| Formula | Space group | Functional | Result |
|---|---|---|---|
| AlIn2La | P4/mmm | PET-OMAD-S (machine-learned potential) | G_VRH 28.96 GPa; modulus of elasticity (Hill average) 75.75 GPa; stiffness matrix element C11 90.52 GPa; stiffness matrix element C12 58.67 GPa; stiffness matrix element C13 50.61 GPa; stiffness matrix element C33 90.94 GPa |
| ordered Ba0.5Sr0.5Ga2O4 | P-31m | PBEsol | G_VRH 37.78 GPa; modulus of elasticity (Hill average) 100.5 GPa; stiffness matrix element C11 156.9 GPa; stiffness matrix element C12 97.72 GPa; stiffness matrix element C13 60.30 GPa |
| Cd2Zn2S3Te | P3m1 | PET-OMAD-S (machine-learned potential) | G_VRH 18.41 GPa; modulus of elasticity (Hill average) 49.82 GPa; stiffness matrix element C11 76.32 GPa; stiffness matrix element C12 43.95 GPa; stiffness matrix element C13 40.03 GPa; stiffness matrix element C33 114.9 GPa |
| AuKSeS | Pmc21 | SevenNet-0 (machine-learned potential) | G_VRH 6.05 GPa; modulus of elasticity (Hill average) 15.99 GPa; max. Γ phonon freq. (computed cell) 264.7 cm⁻¹; enthalpy of mixing ΔH_mix from the P4/mbm end members KAuSe2 and KAuS2 -2.425 meV per atom; Poisson's ratio (Voigt–Reuss–Hill average) 0.321; vL (polycrystal) 2.092 km/s |